According to r2SCAN+rVV10, La<sub>4</sub>PtRhTe<sub>2</sub> (space group P2/m) has a CIELAB lightness L* of 64, a CIELAB a* of -4, a CIELAB b* of -9 and a colour coordinate C* (CIELAB) of 10.
According to r2SCAN, YGa5Al (space group P4/mmm) has a first-neighbor distance r(Ga–Al) of 2.67 Å and a first-neighbor distance r(Y–Ga) of 2.89 Å.
At the r2SCAN level, GaTa<sub>2</sub>Zr (space group Cmcm) shows a plasma frequency of 4.35 eV, a root mean square (RMS) electron velocity on the Fermi surface of 4.02 ×10⁵ m/s, a ρλ of 11.2 ×10⁻¹⁶ Ω m², a smallest principal plasma frequency of 2.54 eV, a max. plasma freq. of 5.53 eV and a product of resistivity and electron mean free path along the most favourable axis of 7.15 ×10⁻¹⁶ Ω m².
At the r2SCAN level, YTiSb (space group I4/mmm) shows a first-neighbor distance r(Ti–Sb) of 2.94 Å and a first-neighbor distance r(Y–Sb) of 3.09 Å.